DFT results

[HSE06 on r2SCAN+rVV10 geometries] cubic zinc-blende ZnO with 25% of the cations substituted by Li and 25% by Ga, 0 GPa, Zn24Li12Ga12O48 quasirandom supercell, single configuration (remark: this method missed its lab check): calculated band gap (counting any defect levels) = 2.40 eV